First-principles data

Compound & Space group & System & Functional & Remark & Result \\
\hline
BaCa3S4 & Cmmm & Imma configuration & HSE06 & - & crystallographic density Dx 3.126 g cm⁻³; ⟨dNN⟩ 2.895 angstrom; unit-cell edge length a 8.354 angstrom; lattice parameter b 11.79 angstrom; c-axis lattice parameter 4.161 angstrom \\
B3AlAs4 & Amm2 & - & r²SCAN & - & crystallographic density Dx 4.645 g cm⁻³; ⟨dNN⟩ 2.132 angstrom; unit-cell edge length a 3.531 angstrom; lattice parameter b 7.149 angstrom; c-axis lattice parameter 10.17 angstrom; mean As-site bond distance (CN = 4) 2.187 angstrom \\
Al8NAs4Sb3 & R3m & - & r²SCAN & - & crystallographic density Dx 3.930 g cm⁻³; ⟨dNN⟩ 2.406 angstrom; unit-cell edge length a 4.054 angstrom; c-axis lattice parameter 79.69 angstrom; Al-site bond distance averaged over the first neighbor shell 2.485 angstrom \\
SrNS4 & P-1 & - & PBEsol & - & crystallographic density Dx 3.139 g cm⁻³; ⟨dNN⟩ 1.976 angstrom; unit-cell edge length a 5.425 angstrom; lattice parameter b 5.689 angstrom; c-axis lattice parameter 8.226 angstrom; mean N-site bond distance (CN = 4) 2.024 angstrom \\
ErZrCo2 & Amm2 & - & PBEsol & doubtful & crystallographic density Dx 9.268 g cm⁻³ \\
Hf2Mn6B & Fm-3m & - & r²SCAN & - & crystallographic density Dx 9.328 g cm⁻³; ⟨dNN⟩ 2.236 angstrom; unit-cell edge length a 7.919 angstrom; Mn-site bond distance averaged over the first neighbor shell 2.075 angstrom \\
BaScGeF & P4/nmm & - & r²SCAN & - & crystallographic density Dx 4.494 g cm⁻³; ⟨dNN⟩ 2.703 angstrom; unit-cell edge length a 4.670 angstrom; c-axis lattice parameter 9.282 angstrom; mean Ge-site bond distance (CN = 4) 2.722 angstrom \\
LuGa3C3 & Cc & - & r²SCAN & - & crystallographic density Dx 7.555 g cm⁻³; ⟨dNN⟩ 2.051 angstrom; unit-cell edge length a 8.535 angstrom; lattice parameter b 9.144 angstrom; c-axis lattice parameter 6.236 angstrom; conventional unit cell angle β 130.6 degrees \\
LaYLu2O6 & P4/mmm & - & r²SCAN & - & crystallographic density Dx 7.532 g cm⁻³; ⟨dNN⟩ 2.268 angstrom; unit-cell edge length a 4.204 angstrom; c-axis lattice parameter 8.405 angstrom; mean Lu-site bond distance (CN = 6) 2.102 angstrom \\
BaPdS2O & Cmcm & - & r²SCAN & - & crystallographic density Dx 5.293 g cm⁻³; ⟨dNN⟩ 2.288 angstrom; unit-cell edge length a 5.353 angstrom; lattice parameter b 12.37 angstrom; c-axis lattice parameter 6.139 angstrom; mean Ba-site bond distance (CN = 2) 2.727 angstrom \\
ZrNbSnS6 & Cm & - & r²SCAN+D3(BJ) & - & crystallographic density Dx 4.184 g cm⁻³; ⟨dNN⟩ 2.503 angstrom; unit-cell edge length a 13.25 angstrom; lattice parameter b 3.562 angstrom; c-axis lattice parameter 8.587 angstrom; conventional unit cell angle β 104.1 degrees \\
Ta3Zr3VBi2 & P-62m & - & r²SCAN & - & crystallographic density Dx 11.39 g cm⁻³; ⟨dNN⟩ 2.811 angstrom; unit-cell edge length a 7.759 angstrom; c-axis lattice parameter 3.596 angstrom; mean Ta-site bond distance (CN = 2) 2.587 angstrom \\
Sc4Fe3Pd & Cmmm & - & r²SCAN & - & crystallographic density Dx 5.469 g cm⁻³; ⟨dNN⟩ 2.738 angstrom; unit-cell edge length a 6.778 angstrom; lattice parameter b 12.43 angstrom; c-axis lattice parameter 3.270 angstrom; mean Fe-site bond distance (CN = 8) 2.824 angstrom \\
Ta2Cu2C & R-3m & - & r²SCAN & - & crystallographic density Dx 12.29 g cm⁻³; ⟨dNN⟩ 2.282 angstrom; unit-cell edge length a 3.070 angstrom; c-axis lattice parameter 24.88 angstrom; mean Cu-site bond distance (CN = 13) 2.862 angstrom \\
BaV4O6 & P4/mmm & - & r²SCAN & - & crystallographic density Dx 6.032 g cm⁻³; ⟨dNN⟩ 2.016 angstrom; unit-cell edge length a 3.915 angstrom; c-axis lattice parameter 7.850 angstrom; V-site bond distance averaged over the first neighbor shell 1.956 angstrom \\
Nb2Re2S5Te3 & P3m1 & - & r²SCAN+D3(BJ) & - & crystallographic density Dx 7.375 g cm⁻³; ⟨dNN⟩ 2.533 angstrom; unit-cell edge length a 3.379 angstrom; c-axis lattice parameter 25.08 angstrom; mean Nb-site bond distance (CN = 6) 2.480 angstrom \\
La2Te2S & R-3m & - & HSE06+D3 & - & crystallographic density Dx 5.268 g cm⁻³; ⟨dNN⟩ 3.090 angstrom; unit-cell edge length a 4.469 angstrom; c-axis lattice parameter 30.89 angstrom; mean La-site bond distance (CN = 6) 3.104 angstrom \\
Sr2PdH4 & I4/mmm & - & r²SCAN & - & crystallographic density Dx 4.522 g cm⁻³; ⟨dNN⟩ 2.092 angstrom; unit-cell edge length a 3.817 angstrom; c-axis lattice parameter 14.40 angstrom; mean Sr-site bond distance (CN = 8) 2.576 angstrom \\
Sc5MnPd4 & P4/mmm & - & r²SCAN & - & crystallographic density Dx 6.461 g cm⁻³; ⟨dNN⟩ 2.858 angstrom; unit-cell edge length a 3.291 angstrom; c-axis lattice parameter 16.74 angstrom; mean Mn-site bond distance (CN = 8) 2.904 angstrom \\
BeSnPBi & Cc & - & r²SCAN & - & crystallographic density Dx 6.172 g cm⁻³; ⟨dNN⟩ 2.369 angstrom; unit-cell edge length a 8.266 angstrom; lattice parameter b 8.270 angstrom; c-axis lattice parameter 7.058 angstrom; conventional unit cell angle β 124.9 degrees \\
CaCrO3 & Pm-3m & - & r²SCAN & not the ground state & crystallographic density Dx 4.407 g cm⁻³; ⟨dNN⟩ 2.031 angstrom; unit-cell edge length a 3.751 angstrom; mean Cr-site bond distance (CN = 6) 1.876 angstrom \\
Hg3Zn2S2Te3 & Imm2 & - & r²SCAN & - & crystallographic density Dx 6.875 g cm⁻³; ⟨dNN⟩ 2.597 angstrom; unit-cell edge length a 4.327 angstrom; lattice parameter b 4.327 angstrom; c-axis lattice parameter 30.43 angstrom; mean Hg-site bond distance (CN = 4) 2.738 angstrom \\
Mo2FeGaN & P4/mmm & - & r²SCAN & - & crystallographic density Dx 8.675 g cm⁻³; ⟨dNN⟩ 2.131 angstrom; unit-cell edge length a 4.104 angstrom; c-axis lattice parameter 3.766 angstrom; mean Mo-site bond distance (CN = 2) 2.052 angstrom \\
Ag2CdSiSeTe3 & Aem2 & Cm order with 42% unlike pairs & HSE06 & - & crystallographic density Dx 5.628 g cm⁻³; ⟨dNN⟩ 2.546 angstrom; unit-cell edge length a 8.702 angstrom; lattice parameter b 8.821 angstrom; c-axis lattice parameter 12.58 angstrom \\
CoNiAg2 & P-6m2 & - & PBEsol & - & crystallographic density Dx 10.10 g cm⁻³; ⟨dNN⟩ 2.676 angstrom; unit-cell edge length a 2.676 angstrom; c-axis lattice parameter 17.68 angstrom; mean Ag-site bond distance (CN = 12) 2.686 angstrom \\
Ta6WMo & Pmmm & - & r²SCAN & - & crystallographic density Dx 16.24 g cm⁻³; ⟨dNN⟩ 2.809 angstrom \\
Ag7Bi3 & C2/m & - & r²SCAN & - & crystallographic density Dx 10.77 g cm⁻³; ⟨dNN⟩ 2.994 angstrom; unit-cell edge length a 15.83 angstrom; lattice parameter b 4.370 angstrom; c-axis lattice parameter 6.306 angstrom; conventional unit cell angle β 102.4 degrees \\
NiCr2S4 & Fd-3m & - & PBEsol & doubtful & crystallographic density Dx 4.445 g cm⁻³; ⟨dNN⟩ 2.202 angstrom; unit-cell edge length a 9.545 angstrom; mean Cr-site bond distance (CN = 6) 2.341 angstrom \\
KGeO & I4/mmm & - & r²SCAN & - & crystallographic density Dx 3.131 g cm⁻³; ⟨dNN⟩ 2.071 angstrom; unit-cell edge length a 3.722 angstrom; c-axis lattice parameter 19.56 angstrom; mean K-site bond distance (CN = 5) 2.695 angstrom \\
ScHfNi4Si2 & Amm2 & - & r²SCAN & - & crystallographic density Dx 7.954 g cm⁻³; ⟨dNN⟩ 2.395 angstrom; unit-cell edge length a 6.460 angstrom; lattice parameter b 3.556 angstrom; c-axis lattice parameter 9.350 angstrom; mean Ni-site bond distance (CN = 3) 2.317 angstrom \\
TaSnTeS2Se & Cm & - & r²SCAN+rVV10 & - & crystallographic density Dx 6.012 g cm⁻³; ⟨dNN⟩ 2.554 angstrom; unit-cell edge length a 12.71 angstrom; lattice parameter b 7.366 angstrom; c-axis lattice parameter 9.113 angstrom; conventional unit cell angle β 132.4 degrees \\
Zn2PbAs3 & Cm & - & r²SCAN & - & crystallographic density Dx 6.249 g cm⁻³; ⟨dNN⟩ 2.493 angstrom; unit-cell edge length a 7.121 angstrom; lattice parameter b 12.44 angstrom; c-axis lattice parameter 4.157 angstrom; conventional unit cell angle β 125.7 degrees \\